Computed values

Q: What does PBEsol give for Au substituting for Sn (next to 6 Te) in SSeSn6Te4 in P-3m1 (1 out of 18)?
A: The lattice parameter a is 4.314 Å, the unit cell dimension c is 21.01 Å, the ⟨d⟩ from the doped site to its 6 NNs is 2.971 Å and the volumetric strain based on volume per atom is -1.837 %.

Task: estimate the HSE06 result for Se substituting for O (site 4 of 6) in O8W2Zr in Pmn21 (1 out of 32).
Answer: lattice parameter a 5.928 Å, b lattice parameter 7.337 Å, unit cell dimension c 9.182 Å, average distance from the impurity site to its closest neighbour 2.271 Å and volumetric strain based on volume per atom 0.386 %

Q: What does r2SCAN give for Se3V2 in Cm?
A: The lattice parameter a is 6.118 Å, the b lattice parameter is 10.52 Å and the unit cell dimension c is 6.312 Å.

Task: estimate the r2SCAN result for Rh substituting for Ru in B2 RuAl in Pm-3m (1 in 16).
Answer: lattice parameter a 2.982 Å, ⟨d⟩ from the doped site to its 8 NNs 2.590 Å and volumetric strain based on volume per atom -0.049 %

Task: estimate the r2SCAN result for Sb substituting for Ge (site 5 of 5) in Ge5Sn in P21 (1 out of 20).
Answer: lattice parameter a 6.110 Å, b lattice parameter 6.204 Å, unit cell dimension c 7.275 Å, ⟨d⟩ from the doped site to its 4 NNs 2.764 Å and volumetric strain based on volume per atom 2.204 %

Task: estimate the r2SCAN result for Au2PdSn2 in C2/c.
Answer: lattice parameter a 9.056 Å, b lattice parameter 6.732 Å and unit cell dimension c 6.990 Å

Task: estimate the r2SCAN result for Hg3SeTe2 in P3m1.
Answer: lattice parameter a 4.561 Å and unit cell dimension c 22.32 Å

Q: What does PBEsol give for Mn substituting for Fe (14-fold site) in Al2Fe3Ga in P4/mmm (1 out of 12)?
A: The lattice parameter a is 2.860 Å, the unit cell dimension c is 8.533 Å, the ⟨d⟩ from the doped site to its 14 NNs is 2.661 Å and the volumetric strain based on volume per atom is 0.734 %.

Task: estimate the PBEsol result for P substituting for As in Ag2AlAsS4 in P1 (1 out of 4) (remark: doubtful: the cells may differ in a second way, such as a distortion that only some of them made, so their differences needn't come from the stated change).
Answer: lattice parameter a 4.923 Å, b lattice parameter 6.127 Å, unit cell dimension c 6.385 Å, ⟨d⟩ from the doped site to its 4 NNs 2.366 Å and volumetric strain based on volume per atom -0.136 %

Task: estimate the r2SCAN result for Cd3MgSeTe3 in R3m.
Answer: lattice parameter a 4.533 Å and unit cell dimension c 44.49 Å

Q: What does r2SCAN give for Hf substituting for Nb in NbW2 in Fd-3m (1 out of 8)?
A: The lattice parameter a is 7.497 Å, the ⟨d⟩ from the doped site to its 16 NNs is 3.144 Å and the volumetric strain based on volume per atom is 0.490 %.

Task: estimate the r2SCAN result for Mo6Ta in R-3.
Answer: lattice parameter a 11.84 Å, unit cell dimension c 2.754 Å, mass density 11.27 g cm⁻³, average nearest-neighbour interatomic distance 2.723 Å and minimum atomic pair distance r_min 2.718 Å